DFT results

GGA-PBEsol run on MoGeSi (space group I4mm, No. 107) finished: bulk elastic modulus = 199 GPa
GGA-PBE run on MgHf2O5 (space group Cmcm) finished: bulk elastic modulus = 151 GPa
PET-MAD-S 1.6 (machine-learned potential) run on NbSiC2 (space group R3m, No. 160) finished: bulk elastic modulus = 198 GPa
GGA-PBE run on InScYN3 (space group I4mm, No. 107) finished: bulk elastic modulus = 161 GPa
PET-OMAD-S+D3(BJ) (machine-learned potential) run on AlGaInAs3 (space group Cm, No. 8) finished: bulk elastic modulus = 66 GPa
GGA-PBE run on Nb2TaP3 (space group Fdd2, No. 43) finished: bulk elastic modulus = 194 GPa
PET-MAD-S 1.6 (machine-learned potential) run on TaNbN2 (space group Pmm2) finished: bulk elastic modulus = 275 GPa
EAM (force field) run on Fe2Ni3 (space group R-3m) finished: bulk elastic modulus = 231 GPa
PET-MAD-S 1.6 (machine-learned potential) run on La4Ag8Mg3In (space group Pm-3m) finished: bulk elastic modulus = 59 GPa
PET-OMat-S (machine-learned potential) run on TaNb2C3 (space group P-3m1) finished: bulk elastic modulus = 294 GPa
PET-MAD-S 1.6 (machine-learned potential) run on Cd4CaSrSb4 (space group P-3m1, No. 164) finished: bulk elastic modulus = 41 GPa
PET-OMAD-S (machine-learned potential) run on TaZrC2 (space group P4/mmm, No. 123) finished: bulk elastic modulus = 262 GPa
MACE-MPA-0 (machine-learned potential) run on TiGeSi2N4O2 (space group P1) finished: bulk elastic modulus = 80 GPa
MACE-MPA-0 (machine-learned potential) run on Ti2Nb2Co3Ru (space group Fmmm) (remark: doubtful: it relaxed to a cell whose proportions differ from the given one's by over 8%) finished: bulk elastic modulus = 176 GPa
PET-OMat-S+D3(BJ) (machine-learned potential) run on AlScN2 (space group Pmmn, No. 59) finished: bulk elastic modulus = 232 GPa
PET-OMAD-S (machine-learned potential) run on SnGeSi4 (space group Cm) finished: bulk elastic modulus = 73 GPa
WC run on Mg8SiGe3 (space group Pm-3m) finished: bulk elastic modulus = 56 GPa
PET-OMat-S+D3(BJ) (machine-learned potential) run on In2AgRbBr8 (space group P-1, No. 2) finished: bulk elastic modulus = 23 GPa
PET-OMat-S (machine-learned potential) run on V12FeCoNi2 (space group Fm-3) finished: bulk elastic modulus = 190 GPa
PET-OMat-S (machine-learned potential) run on CoAl2 (space group P-3m1) finished: bulk elastic modulus = 99 GPa
SevenNet-l3i5 (machine-learned potential) run on Zn7HgSe4S4 (space group Pm, No. 6) finished: bulk elastic modulus = 60 GPa
MACE-MPA-0 (machine-learned potential) run on RuZrBa2O6 (space group Fm-3m, No. 225) finished: bulk elastic modulus = 162 GPa
MACE-MPA-0 (machine-learned potential) run on L12 PtPd3 finished: bulk elastic modulus = 175 GPa
PET-MAD-S 1.6+D3(BJ) (machine-learned potential) run on In2SeS (space group R3m, No. 160) finished: bulk elastic modulus = 31 GPa
GGA-PBEsol run on ZnMgGeS4 (space group Imma, No. 74) finished: bulk elastic modulus = 75 GPa
GFN1-xTB (tight binding) run on rock salt AlAs finished: bulk elastic modulus = 92 GPa; vs measured: AlAs (zincblende, F-43m): bulk modulus = 77 GPa
Stillinger-Weber (force field) run on Cd5S3Te2 (space group I-4m2, No. 119) finished: bulk elastic modulus = 51 GPa
PBE+D4 run on GaAlSb2 (space group P-4m2, No. 115) finished: bulk elastic modulus = 54 GPa
PET-OMat-S+D3(BJ) (machine-learned potential) run on Mo2Se3Te (space group Cm) finished: bulk elastic modulus = 57 GPa
GGA-PBEsol run on CdCs2S2O6 (space group R-3m, No. 166) finished: bulk elastic modulus = 36 GPa
GGA-PBEsol run on Ge3Si7 (space group Imm2, No. 44) finished: bulk elastic modulus = 86 GPa
SevenNet-l3i5 (machine-learned potential) run on Ge5SSeTe3 (space group Cm) finished: bulk elastic modulus = 27 GPa